Simulation summary

* ZrTeSeS [P21/m], at 300 K: r2SCAN+rVV10 cubic anharmonic force as a percentage of the harmonic force at classical thermal displacements 18, 100 × τ_4ph⁻¹/τ_total⁻¹ for heat-carrying modes 4, percentage contribution of tunneling to thermal conductivity 3
* LiGaAs2O7 [C2]: DFT (r2SCAN) (remark: without LO-TO splitting) highest optical phonon frequency at Γ 951 1/cm
* Ba2ZnGe2OS6 [P-421m]: DFT (r2SCAN) percent change in lattice parameter a per 1% change in volume 0.31, % change in c per 1% change in cell volume 0.38
* LiTl3Mo2O8 [P63mc]: DFT (r2SCAN) mean on-site interatomic force constant (IFC) for Li 84 N/m, mean on-site interatomic force constant (IFC) for Tl 31 N/m, mean on-site interatomic force constant (IFC) for Mo 951 N/m, mean on-site interatomic force constant (IFC) for O 235 N/m